Simulation summary

NiSi2/AlSb(110) metal-semiconductor junction by r²SCAN => interfacial energy γ 0.83 J/m²
Ir2Si/F-terminated diamond(001) metal-semiconductor junction by r²SCAN => interfacial energy γ -2.21 J/m²
Tl on InAs(110) by r²SCAN => interfacial energy γ 0.52 J/m²
ScCu/InGaP2(001) metal-semiconductor junction by r²SCAN => interfacial energy γ -1.09 J/m²
Pd3Sn/β-Ga2O3(100) metal-semiconductor junction by r²SCAN => interfacial energy γ 1.77 J/m²
Eu on InAlAs2(110) by r²SCAN => interfacial energy γ -3.15 J/m²
ZrSi2/Si(001) metal-semiconductor junction, with segregated La by r²SCAN => interfacial energy γ 0.50 J/m²
PdSi/ZnO(0001) metal-semiconductor junction by r²SCAN => interfacial energy γ -0.41 J/m²
MgAg/Ge(110) metal-semiconductor junction by r²SCAN => interfacial energy γ 0.55 J/m²
Sc5Si3 on Si(111), with segregated Mo by r²SCAN => interfacial energy γ 0.33 J/m²
BeCo on AlGaN2(0001) by r²SCAN => interfacial energy γ 0.85 J/m²
Y5Ge3/c-BN(110) metal-semiconductor junction by r²SCAN => interfacial energy γ 2.41 J/m²
Ni3Si on Si(001), with segregated In by r²SCAN => interfacial energy γ 0.81 J/m²
CaSi on InGaAs2(110) by r²SCAN => interfacial energy γ -0.28 J/m²
Y2C/SiGe(110) metal-semiconductor junction by r²SCAN => interfacial energy γ -0.32 J/m²
NiGa/Si(110) metal-semiconductor junction by r²SCAN => interfacial energy γ 0.58 J/m²